Calculated properties

| Crystal | System | Theory | Remark | Result |
|---|---|---|---|---|
| AlCl3 on the Si(100)-(2×1):Cl surface, one Cl on every dimer atom | non-dissociative adsorption, θ = 0.85 nm⁻² | rev-vdW-DF2//r2SCAN+rVV10 | not checked against measurements | adsorption energy (against half a free Al2Cl6 molecule) 0.22 eV |
| InP(001)-(2×2):H | reaction GaCl(g) → GaCl* (adsorption of a growth species), one H on each dimer, 1.39 nm² cell | rev-vdW-DF2//r2SCAN+rVV10 | not checked against measurements | adsorption energy (negative if bound) -0.82 eV |
| atomic Cl adsorbate on the Al-terminated Al3Ta (110) facet | 1.4 Cl atoms per nm², energetically preferred site | BEEF-vdW on rescaled rev-vdW-DF2 geometries | the same calculation in rev-vdW-DF2 missed its lab check on pure metals | adsorption energy (Cl taken from gaseous HCl minus ½ H2, negative if exothermic) -1.53 eV |
| AlMe2Cl adsorbed on fluorinated monoclinic ZrO2(-111), with 18.0 F per nm² | non-dissociative adsorption, θ = 0.75 nm⁻² | RPBE-D3//r2SCAN+rVV10 | not checked against measurements; the surface is metastable, as it has a lower form; at best metastable, as a reacted form is lower in r2SCAN+rVV10; a bond of the surface opens | adsorption energy (against half a free [AlMe2Cl]2 molecule) -0.41 eV |